Calculated properties

hcp Ag(0001) slab (space group P63/mmc), film thickness 11.8 Å by LDA -> specific surface energy 1.1 J/m² [experimental value: Ag (Fm-3m): mean surface energy = 1.14 J/m²]
tetragonal RhPb2(101) slab (space group I4/mcm), film thickness 4.4 Å by PET-OMat-S (machine-learned potential) -> specific surface energy 0.6 J/m²
orthorhombic InAlN2(100) slab (space group Pna21), film thickness 8.6 Å by PBE+D3(BJ) (remark: doubtful: it includes the strain energy of another functional's geometry) -> specific surface energy 2.0 J/m²
monoclinic Rh2Al9(001) slab (space group P21/c), film thickness 8.6 Å by LDA (remark: doubtful: it includes the strain energy of another functional's geometry) -> specific surface energy 1.9 J/m²
B2 CoAl(110) slab (space group Pm-3m), film thickness 10.0 Å by PBEsol -> specific surface energy 2.4 J/m²
FeSi-type CoSi(001) slab, film thickness 6.6 Å by LDA (remark: doubtful: it includes the strain energy of another functional's geometry) -> specific surface energy 2.4 J/m²
Sr2CaF6 (space group P-3m1), (11-20) surface, 7.9 Å film by LDA -> specific surface energy 0.7 J/m²
rutile-type CrO2(001) slab, film thickness 7.2 Å by r2SCAN (remark: doubtful: it includes the strain energy of another functional's geometry) -> specific surface energy 1.8 J/m²